When KCeNi2P2 [P-3m1] is calculated with DFT-PBEsol, the log10(T_K in K) is 3.8, the Ce 4f⁰ weight in the Kondo model is 41 % and the average mixing strength of the 4f states from the Fermi energy down to 3 eV below it is 192 meV.